First-principles data

Q: What does r2SCAN give for Ta4AsSe [P4mm, no. 99]?
A: The mass density is 12.92 g/cm3, the energy above the lowest-energy combination of other phases is 41 meV/atom, the crystal binding energy relative to isolated atoms is 6.68 eV/atom and the density of states at the Fermi energy is 0.37 per eV per atom.